Calculated properties

Formula	Symmetry	System	Method	CO adsorption energy (HSE06+D4) [eV]
lithium tetrabromopalladate(II)	C2/m	(20-1) surface	the study of adsorption in HSE06+D4 (starting from r2SCAN+rVV10's structures)	-0.306
Bi3TaO7	C222_1	(011) surface	the study of adsorption in HSE06+D4 (starting from r2SCAN's structures)	-0.36
2H-YCuO2	P6_3/mmc	(10-10) surface	the study of adsorption in HSE06+D4 (starting from r2SCAN's structures)	-0.39
CuZn2InSe4	I-42m	(102) surface	the study of adsorption in HSE06+D4 (starting from r2SCAN's structures)	-0.68
CaInF5	C2/c	(11-2) surface	the study of adsorption in HSE06+D4 (starting from r2SCAN's structures)	-0.459
CsMn4Cl9	I4_1/a	(110) surface	the study of adsorption in HSE06+D4 (starting from r2SCAN's structures)	-0.39
GdAg3Br6	C2	(10-1) surface	the study of adsorption in HSE06+D4 (starting from r2SCAN+rVV10's structures)	-0.536
ordered Ba0.5Sr0.5TiO3	I4mm	(100) surface	the study of adsorption in HSE06+D4 (starting from r2SCAN's structures)	-0.45